Q: What does DFT (r2SCAN) give for a Zr(W) center in hafnium niobium tungsten nitride (Hf2Nb3WN6) in P3m1, No. 156 (1 in every 4 substituted) (remark: doubtful: it includes the strain energy of another functional's geometry)?
A: The substitution energy E_sub is -4.8 eV.

Task: estimate the DFT-PBEsol result for IrNiGeSi in Pmc21, No. 26.
Answer: cell length a 3.423 angstrom, unit-cell parameter b 5.919 angstrom, c lattice constant 5.388 angstrom, crystal density 10.70 g/cm³, mean nearest-neighbour (NN) spacing 2.359 angstrom and smallest interatomic separation 2.321 angstrom

Q: What does DFT (r2SCAN) give for a (110)-oriented surface of Pd-Sn compound PdSn4 in Ccce, No. 68 (film 8.4 angstroms in thickness)?
A: The mean nearest-neighbour (NN) spacing is 2.706 angstrom, the slab thickness between the outermost nuclei is 7.309 angstrom and the smallest interatomic separation is 2.679 angstrom.

Task: estimate the DFT-PBEsol result for a (001)-oriented surface of cobalt tungsten phosphide (CoWP) in Pnma, No. 62 (film 6.7 angstroms in thickness).
Answer: calculated band gap 0.0 eV

Task: estimate the DFT-PBE result for the (110) surface of B2 CoTi in Pm-3m (12.7 Å film).
Answer: vacuum work function 4.1 eV

Task: estimate the DFT (r2SCAN) result for titanium disulphide (TiS2) in P-3m1, No. 164.
Answer: calculated band gap 0.0 eV
Measurements on TiS2 (P-3m1) find an optical gap of 0.7 eV (C6 (CdI2 type), 298 K, near-stoichiometric, slightly Ti-rich).

Task: estimate the PBE+D3(BJ) result for an ultrathin sheet of ordered HfS0.75Se1.25 in Cm, No. 8 (2-layer stack).
Answer: VBM depth below vacuum 5.6 eV

Task: estimate the MACE-MPA-0 (machine-learned potential) result for a (001)-oriented surface of cubic titanium(IV) carbide (film 8.7 angstroms in thickness).
Answer: surface energy γ 2.2 J/m2
When TiC (Fm-3m) is measured, the mean surface energy is 1.19 J/m² (face).

Q: What does DFT-PBE give for the (11-20) surface of Si2CGe in P3m1 (5.3 Å film)?
A: The vacuum work function is 5.1 eV.

Task: estimate the PBEsol+D3(BJ) result for an ultrathin sheet of aluminium monoselenide (AlSe) in C2/m, No. 12 (4-layer stack).
Answer: electron affinity (EA) 3.7 eV

Task: estimate the DFT-PBE result for a Co(Fe) center in lanthanum iron silicide (LaFeSi) in P4/nmm, No. 129 (1 in every 8 substituted).
Answer: substitution energy E_sub -0.4 eV

Task: estimate the PET-OMat-S (machine-learned potential) result for the W-Mo compound W5Mo2 in C2/m, No. 12.
Answer: lowest zone-center optical phonon frequency (negative if imaginary) 97.63 cm^-1

Task: estimate the hybrid DFT (HSE06) result for Ga6PAs2Sb3 in Pm (remark: doubtful: the step to a band edge, which was taken from another method's bands, may not hold here).
Answer: calculated band gap 0.2 eV

Q: What does PET-MAD-S 1.6 (machine-learned potential) give for zincblende cadmium monosulfide in F-43m, No. 216?
A: The incompressibility is 61 GPa.
As measured, CdS (P63mc) has a bulk modulus of 61.5 GPa.

Q: What does DFT-PBE give for an ultrathin sheet of indium aluminum gallium selenide (In2AlGaSe4)?
A: The maximum zone-centre phonon frequency ω_max of the modelled cell is 363.3 cm^-1 and the mixing energy relative to isostructural InGaSe2 and InAlSe2 sheets is -6.725 meV atom⁻¹.

Task: estimate the PET-OMAD-S (machine-learned potential) result for the (11-20) surface of PbCdSe2 in R-3m (6.2 Å film).
Answer: surface energy γ 0.5 J/m2

Task: estimate the DFT-PBEsol result for scandium gallium oxide (Sc3GaO6) in R3, No. 146.
Answer: crystal density 4.494 g/cm³, mean nearest-neighbour (NN) spacing 2.009 angstrom, cell length a 5.245 angstrom, c lattice constant 13.99 angstrom, mean Sc–neighbor distance (6 nearest neighbors) 2.119 angstrom and mean Ga–neighbor distance (6 nearest neighbors) 2.028 angstrom

Task: estimate the DFT-PBEsol result for a (100)-oriented surface of tetragonal strontium magnesium tungstate (film 11.1 angstroms in thickness).
Answer: electron affinity (EA) 3.6 eV

Task: estimate the DFT-PBE result for PbFCl in P63/mmc, No. 194.
Answer: enthalpy of formation -1.7 eV/atom
Measurements on PbFCl (P4/nmm) find a formation enthalpy of -534.7 kJ/mol (298 K).

Task: estimate the DFT-PBEsol result for a (010)-oriented surface of ordered Hf0.5Ti0.5O2 in Pc, No. 7 (film 14.2 angstroms in thickness).
Answer: VBM depth below vacuum 7.5 eV

Task: estimate the PBE+D3(BJ) result for ScNbS4 in P2/m.
Answer: average interlayer spacing 5.543 angstrom

Q: What does PET-OMat-S+D3(BJ) (machine-learned potential) give for a (11-20)-oriented surface of lithium niobate-type zinc metagermanate (film 5.1 angstroms in thickness)?
A: The surface energy γ is 1.2 J/m2.

Q: What does revPBE give for a (11-20)-oriented surface of magnesium mercury zinc sulfide (MgHgZn2S4) in P3m1, No. 156 (film 9.8 angstroms in thickness) (remark: doubtful: it includes the strain energy of another functional's geometry)?
A: The surface energy γ is 0.2 J/m2.

Q: What does PET-OMAD-S (machine-learned potential) give for SiGe in Ama2?
A: The volume per atom is 21 Å3/atom.